clean RuAl(110) surface, surface Ru atom (bonded to 6 Al and 4 Ru, and to Cl of the adsorbate; 0.1 Å above the adsorbate-free surface's top heavy atom; one of 2 alike) beside reacted SiH2Cl2 (split into ClSi (on Ru), 2 × H (on Ru) and Cl (on Al and Ru)), θ = 1.00 nm⁻² by r²SCAN ΔSCF on r²SCAN+rVV10 geometries (remark: its lab check passed, but had no case like this; other products may be lower) → Ru 3d5/2 binding energy shift relative to the substrate peak 0.01 eV, initial-state component of the Ru 3d5/2 binding energy shift with respect to the substrate line 0.14 eV, final-state contribution to the Ru 3d5/2 core-level shift relative to the substrate peak -0.13 eV